At the HSE06 ΔSCF on r²SCAN+rVV10 geometries level, a surface Mg atom (bonded to 5 O, and to O of the adsorbate; 0.1 Å above the adsorbate-free surface's top heavy atom) beside intact adsorbed EtOH on MgO(100) (clean surface) (coverage 0.71 per nm²) shows a ΔBE(Mg 2p3/2) vs. the substrate peak of 0.60 eV.